* gaseous MgCp(vinyl), name: (cyclopentadienyl)(vinyl)magnesium: binary-encounter-Bethe (BEB) theory on G0W0 levels//ωB97X-D3(BJ) (remark: not checked against measurements) total electron-impact ionization cross section at 10 eV 0.520 Å², total electron-impact ionization cross section at 12 eV 1.93 Å², total electron-impact ionization cross section at 15 eV 4.33 Å², total electron-impact ionization cross section at 20 eV 8.79 Å², total electron-impact ionization cross section at 30 eV 15.0 Å², total electron-impact ionization cross section at 50 eV 19.6 Å²